Simulation summary

With r²SCAN on PBEsol geometries, we obtain for randomly distributed H interstitials in iridium (Ir) (Fm-3m, no. 225) (12.0 per 100 lattice sites) a density of states at the Fermi level of 0.79 states/(eV atom).

With PBEsol on rescaled r²SCAN geometries, we obtain for a free-standing 0.62 nm thick (111) film of Cu (Fm-3m) (3 atomic layers, with 9 N atoms/nm² adsorbed in an ordered layer on the top face) a density of states at the Fermi level (per atom of the conductor) of 0.412 states/(eV atom).

Calculations on randomly placed H atoms on N sites in TaN (P-6m2) (11.8 per 100 lattice sites, or 24% of the N sites) with GGA-PBEsol (remark: many defects may have changed form on relaxing; not fully relaxed) yield a density of states at the Fermi level of 0.28 states/(eV atom).

With r²SCAN on PBEsol geometries, we obtain for site-exchange disorder in vanadium disilicide (VSi2) (P6_222, no. 180) (long-range order parameter 0.90, where 1 is ordered and 0 random) a density of states at the Fermi level of 0.50 states/(eV atom) and an energy above the perfect crystal of 0.111 eV/atom.

Calculations on a freestanding (0001) thin film (t = 0.55 nm) of palladium silicide (Pd2Si) (P-62m, no. 189) (3 atomic layers, both faces Pd/Si-terminated and cut 1.75 Å above the next Pd/Si layer) with PBEsol + non-self-consistent spin-orbit coupling on rescaled r²SCAN geometries yield a density of states at the Fermi level of 0.758 states/(eV atom).

With r²SCAN, we obtain for a freestanding [0001]-oriented nanowire, 0.76 nm in diameter, of molybdenum phosphide (MoP) (P-6m2, no. 187) (10 atoms per repeat, as Mo5P5) (remark: magnetic here, unlike the bulk, perhaps spuriously; functionals differ widely on its moments; another spin state competes) a density of states at the Fermi level of 0.311 states/(eV atom).

Calculations on P randomly substituted for Si in molybdenum disilicide (MoSi2) (I4/mmm, no. 139) (12.2 per 100 lattice sites, or 18% of the Si sites) with GGA-PBEsol yield a density of states at the Fermi level of 0.25 states/(eV atom).

With RPBE on rescaled PBEsol geometries, we obtain for a freestanding (110) thin film (t = 0.73 nm) of cobalt (Co) (Fm-3m, no. 225) (6 atomic layers) a density of states at the Fermi level of 1.07 states/(eV atom).

Calculations on a freestanding (100) thin film (t = 0.92 nm) of zirconium nitride (ZrN) (Fm-3m, no. 225) (4 atomic layers) with r²SCAN yield a density of states at the Fermi level of 0.410 states/(eV atom).

With r²SCAN on PBEsol geometries, we obtain for randomly distributed N interstitials in titanium disilicide (TiSi2) (Fddd, no. 70) (11.9 per 100 lattice sites) (remark: a cell changed shape, which a film might not allow) a density of states at the Fermi level of 0.39 states/(eV atom).

With PBEsol on rescaled r²SCAN geometries, we obtain for a freestanding (110) thin film (t = 1.82 nm) of nickel monoaluminide (NiAl) (Pm-3m, no. 221) (9 atomic layers, with 8.6 F atoms/nm² adsorbed in an ordered layer on the top face) a density of states at the Fermi level (per atom of the conductor) of 0.445 states/(eV atom).

Calculations on antisite disorder in Mo3Si (Pm-3n) (long-range order parameter 0.50, where 1 is ordered and 0 random) with GGA-PBEsol yield a density of states at the Fermi level of 0.63 states/(eV atom) and an energy above the perfect crystal of 0.236 eV/atom.

Calculations on a freestanding (0001) thin film (t = 0.88 nm) of niobium disilicide (NbSi2) (P6_222, no. 180) (4 atomic layers) with PBEsol + non-self-consistent spin-orbit coupling on rescaled r²SCAN geometries yield a density of states at the Fermi level of 0.775 states/(eV atom).

With r²SCAN, we obtain for a freestanding (112) thin film (t = 1.09 nm) of niobium phosphide (NbP) (I4_1md, no. 109) (10 atomic layers, unlike faces with the top one Nb-terminated) (remark: magnetic here, unlike the bulk, perhaps spuriously; functionals differ widely on its moments) a density of states at the Fermi level of 0.557 states/(eV atom).

Calculations on Al randomly substituted for Rh in rhodium aluminide (RhAl) (Pm-3m, no. 221) (2.8 per 100 lattice sites, or 6% of the Rh sites) with r²SCAN on PBEsol geometries yield a density of states at the Fermi level of 0.31 states/(eV atom).

With GGA-PBEsol, we obtain for Al randomly substituted for Pd in PdAl (P2_13, no. 198) (6.2 per 100 lattice sites, or 12% of the Pd sites) a density of states at the Fermi level of 0.26 states/(eV atom).

Calculations on a freestanding [100]-oriented nanowire, 0.79 nm in diameter, of tantalum (Ta) (Im-3m, no. 229) (9 atoms per repeat) with PBEsol + non-self-consistent spin-orbit coupling on rescaled r²SCAN geometries (remark: functionals differ widely on its moments; its moments gain little, and may vanish with more k-points) yield a density of states at the Fermi level of 1.45 states/(eV atom).

Calculations on site-exchange disorder in nickel monosilicide (NiSi) (Pnma, no. 62) (long-range order parameter 0.90, where 1 is ordered and 0 random) with r²SCAN on PBEsol geometries yield a density of states at the Fermi level of 0.29 states/(eV atom) and an energy above the perfect crystal of 0.095 eV/atom.

With r²SCAN on PBEsol geometries, we obtain for randomly placed Mo vacancies in Mo3Al (Pm-3n) (12.0 per 100 lattice sites, or 16% of the Mo sites) a density of states at the Fermi level of 0.62 states/(eV atom).

With r²SCAN, we obtain for a free-standing 3.1 nm thick (100) film of Au (Fm-3m) (15 atomic layers) a density of states at the Fermi level of 0.275 states/(eV atom).

Calculations on randomly distributed C interstitials in nickel disilicide (NiSi2) (Fm-3m, no. 225) (2.9 per 100 lattice sites) with GGA-PBEsol (remark: many defects may have changed form on relaxing) yield a density of states at the Fermi level of 0.28 states/(eV atom).

With r²SCAN, we obtain for a freestanding [100]-oriented nanowire, 0.65 nm in diameter, of scandium trialuminide (Al3Sc) (Pm-3m, no. 221) (8 atoms per repeat, as Al6Sc2) (remark: another spin state competes) a density of states at the Fermi level of 0.652 states/(eV atom).

With r²SCAN, we obtain for a freestanding (10-10) thin film (t = 0.7 nm) of ruthenium (Ru) (P6_3/mmc, no. 194) (6 atomic layers, both faces Ru-terminated and cut 0.78 Å above the next layer, with 8.7 Cl atoms/nm² adsorbed in an ordered layer on the top face) (remark: magnetic here, unlike the bulk, perhaps spuriously; functionals differ widely on its moments) a density of states at the Fermi level (per atom of the conductor) of 1.18 states/(eV atom).

With PBEsol on rescaled r²SCAN geometries, we obtain for a freestanding (111) thin film (t = 3.07 nm) of cobalt disilicide (CoSi2) (Fm-3m, no. 225) (30 atomic layers, both faces Si-terminated and cut 0.77 Å above the next Co layer, with 8.2 H atoms/nm² adsorbed in an ordered layer on the top face) a density of states at the Fermi level (per atom of the conductor) of 0.373 states/(eV atom).

Calculations on randomly distributed H interstitials in titanium (Ti) (P6_3/mmc, no. 194) (6.2 per 100 lattice sites) with r²SCAN on PBEsol geometries yield a density of states at the Fermi level of 0.93 states/(eV atom).

With RPBE on rescaled r²SCAN geometries, we obtain for a freestanding (10-10) thin film (t = 0.51 nm) of tungsten carbide (WC) (P-6m2, no. 187) (4 atomic layers, unlike faces with the top one C-terminated) (remark: functionals differ widely on its moments) a density of states at the Fermi level of 0.821 states/(eV atom).

Calculations on a freestanding (110) thin film (t = 1.78 nm) of molybdenum (Mo) (Im-3m, no. 229) (8 atomic layers, with 7.1 F atoms/nm² adsorbed in an ordered layer on the top face) with r²SCAN yield a density of states at the Fermi level (per atom of the conductor) of 0.653 states/(eV atom).

With PBEsol + non-self-consistent spin-orbit coupling on rescaled r²SCAN geometries, we obtain for a freestanding [010]-oriented nanowire, 0.74 nm in diameter, of iridium monosilicide (IrSi) (Pnma, no. 62) (10 atoms per repeat, as Ir5Si5) (remark: functionals differ widely on its moments; its moments gain little, and may vanish with more k-points) a density of states at the Fermi level of 0.511 states/(eV atom).

Calculations on randomly located platinum vacancy defects (V_Pt) in PtAl (P2_13, no. 198) (6.2 per 100 lattice sites, or 12% of the Pt sites) with LDA on PBEsol geometries yield a density of states at the Fermi level of 0.23 states/(eV atom).

With GGA-PBEsol, we obtain for O randomly substituted for N in titanium nitride (TiN) (Fm-3m, no. 225) (5.8 per 100 lattice sites, or 12% of the N sites) a density of states at the Fermi level of 0.40 states/(eV atom).

With PBEsol on rescaled r²SCAN geometries, we obtain for a freestanding (111) thin film (t = 0.78 nm) of ruthenium aluminide (RuAl) (Pm-3m, no. 221) (9 atomic layers, both faces Al-terminated, with 6.5 H atoms/nm² adsorbed in an ordered layer on the top face) a density of states at the Fermi level (per atom of the conductor) of 0.596 states/(eV atom).